Calculated properties

Crystal	Symmetry	Theory	Result
YRhZn	Pnma	DFT-r2SCAN	wavelength at the reflectance minimum 430 nm; reflectivity at the dip wavelength 55 %
TlNd$_2$	P6$_3$/mmc, hexagonal	DFT-r2SCAN	E$_f$ -0.40 eV/atom
Fe2MnAl	F-43m	DFT-r2SCAN	unscreened plasma frequency 5.48 eV; Fermi-surface rms average of v$_F$ 6.63 ×10⁵ m/s; figure of merit ρ$_{0λ}$ 12.6 ×10⁻¹⁶ Ω m²; charge-current spin polarization P$_j$ 94 %
BaMgIn2Sn	Imm2	DFT-r2SCAN	average QTAIM atomic volume of Ba 30.3 Å3; average QTAIM atomic volume of Mg 9.4 Å3; average QTAIM atomic volume of In 34.2 Å3; average QTAIM atomic volume of Sn 41.5 Å3
YCu2AlGe	I4mm	DFT-r2SCAN	avg. Bader charge (Y) 1.69 e; avg. Bader charge (Cu) -0.83 e; avg. Bader charge (Al) 1.18 e; avg. Bader charge (Ge) -1.20 e
CaSbS$_3$	Pnma, orthorhombic	DFT-r2SCAN	E$_f$ -1.04 eV/atom
C$_6$H$_{11}$I$_3$N$_2$	P$\bar{1}$, triclinic	r2SCAN+rVV10	hole effective mass at 6° from the b axis 1.4 m_0; m$_h$* (6° from a*) 14 m_0; hole effective mass at 13° from the c* axis 40 m_0
CaPuP$_2$O$_8$	C2/m, monoclinic	r2SCAN+U	energy above hull (E$_{hull}$) 68 meV/atom; ρ$_{calc}$ 4.87 g/cm3
Bi6FeNb3O18	P1	r2SCAN+U	main component V$_{zz}$ of the EFG tensor at Fe -4.04 ×10²¹ V/m²; EFG asymmetry (Fe) 0.79
Cr$_2$P$_3$O$_{10}$	P2$_1$/m, monoclinic	r2SCAN+U	net magnetic moment μ 0.00 μ_B/atom
Cd$_4$Pd$_{13}$Ce$_6$	Im$\bar{3}$m, cubic	DFT-r2SCAN	E$_f$ -0.74 eV/atom
Y3BiAs	Pnma	r2SCAN+rVV10	main component V$_{zz}$ of the EFG tensor at Bi -20.5 ×10²¹ V/m²; EFG asymmetry (Bi) 0.40; absolute value of eQV_zz/h at the bismuth nucleus 209 MHz; highest NQR transition frequency for Bi 34.4 MHz; main component V$_{zz}$ of the EFG tensor at As 6.88 ×10²¹ V/m²; EFG asymmetry (As) 0.16
La$_4$NS$_3$	Cmmm, orthorhombic	DFT-r2SCAN	intensity reflection coefficient at 450 nm 15 %; intensity reflection coefficient at 550 nm 7 %; intensity reflection coefficient at 633 nm 44 %; intensity reflection coefficient at 650 nm 51 %
NiSc$_2$Ge$_2$	C2/m, monoclinic	DFT-r2SCAN	stiffness matrix element C$_{44}$ 66.8 GPa; stiffness matrix element C$_{55}$ 70.7 GPa; stiffness matrix element C$_{66}$ 66.2 GPa; stiffness matrix element C$_{15}$ 6.6 GPa; stiffness matrix element C$_{25}$ 6.9 GPa; stiffness matrix element C$_{35}$ 1.7 GPa
Fe$_{13}$Si$_3$	Pm$\bar{3}$m, cubic	DFT-r2SCAN	Fe 3d partial density of states at the Fermi level per eV per Fe atom 0.73; Si 3p partial density of states at the Fermi level per eV per Si atom 0.22
NaBr3	Pnma	r2SCAN+rVV10	V/N 31.4 Å^3/atom
BaY2Ni4Ga2	C2/m	DFT-r2SCAN	real part of the dielectric function at 633 nm -2.1; imaginary dielectric function ε$_2$(633 nm) 17
Ti$_6$CO$_3$N$_2$	C2/m, monoclinic	DFT-r2SCAN	stiffness matrix element C$_{46}$ -5.6 GPa
IrPdTe$_3$	Cmc2$_1$, orthorhombic	DFT-r2SCAN	average interband contribution to Im(ε) in the 800–2500 nm range 30
Sc$_5$La$_5$Si$_6$	Amm2, orthorhombic	DFT-r2SCAN	saturation magnetic polarisation J$_s$ 0.15 T; electron spin polarisation at ε$_F$ 24 %
NiCo$_8$Zr$_3$	R3m, rhombohedral	DFT-r2SCAN	density of states at the Fermi energy 0.90 per eV per atom
PdY$_2$GeSi	C2/m, monoclinic	DFT-r2SCAN	Ge 4p orbital occupancy per atom 3.1; mean energy of the filled germanium 4p states measured from the Fermi level -2.57 eV; Si 3p orbital occupancy per atom 3.0; mean energy of the filled silicon 3p states measured from the Fermi level -3.10 eV
Al$_3$W$_4$Zr$_2$C$_3$	C2/c, monoclinic	DFT-r2SCAN	E$_f$ -0.41 eV/atom
Ba5Sr2Ca5	C2/m	DFT-r2SCAN	density of states at the Fermi energy 0.93 per eV per atom